Simulation summary

Within evGW0@r²SCAN, AsF4 (P1) (at 1.5 GPa) is found to have a theoretical energy band gap of 8.78 eV. Within OFR2, BaAgC2 (P4/mmm) is found to have a theoretical energy band gap of 0.00 eV.